DFT results

| compound | space group | functional | off-diagonal fraction κOD/κL at room temperature (BTE, r2SCAN) [%] | κL anisotropy (max/min) at room temperature from the r²SCAN phonon BTE | smallest eigenvalue of the κL tensor at room temperature (r2SCAN-BTE) [W/(m K)] | average frequency-normalised phonon linewidth at room temperature (Boltzmann transport, r2SCAN) [%] | mean phonon thermal conductivity at room temperature calculated with the r2SCAN functional [W/(m K)] |
|---|---|---|---|---|---|---|---|
| orthorhombic ZnGeN2 | Pna21 | Boltzmann equation in r²SCAN | 0.32 | 1.07 | 61.88 | 0.73 | 63.95 |